crystal  space group  case  functional  remark  result  experiment
MoVS2Se2  P-6m2  neutral Mo antisite on the vanadium site, pure-element reservoirs, 24-atom supercell  DFT-r2SCAN  doubtful: it includes the strain energy of another functional's geometry  formation enthalpy 0.5 eV  -
face-centered cubic Ru  -  neutral N interstitial defect, pure-element reservoirs, 27-atom supercell  DFT-PBE  doubtful: it includes the strain energy of another functional's geometry  formation enthalpy 1.0 eV  -
rock-salt SrO  Fm-3m  (001) surface, 10.3 Å film  DFT-PBEsol  -  conduction band minimum below the vacuum level 1.1 eV  SrO (Fm-3m): electron affinity 1 eV
(010) PtNiCu2 surface  C2/m  3.9 Å slab  DFT-PBEsol  -  work function Φ 4.8 eV  -